formula; space group; method; RPBE adsorption energy of C [eV]
rhombohedral Ir3Te8 (10-11); #148; RPBE; 3.80